Calculated properties

Formula & Space group & System & Method & Remark & Expansion normal to the fault plane [Å] \\
\hline
(111) intrinsic stacking fault in a random fcc Al$_{0.917}$Ag$_{0.083}$ alloy & - & segregation-free & r2SCAN meta-GGA & rough & 0.07 \\
Pt & No. 225 & intrinsic stacking fault (ISF) on (111), ε$_{⊥}$ = +3% (tension positive), energies as enthalpies at the resulting constant normal stress & r2SCAN meta-GGA & rough & 0.10 \\
SiC & F-43m & antiphase boundary on (112), after sliding sideways from the ideal structure, mean of two inequivalent boundaries & r2SCAN meta-GGA & - & 0.108 \\
ZnSe & No. 216 & antiphase domain boundary on (110), with in-plane displacement from the ideal configuration, n-type, carrier density 2×10²⁰ cm⁻³ & r2SCAN meta-GGA & - & 0.154 \\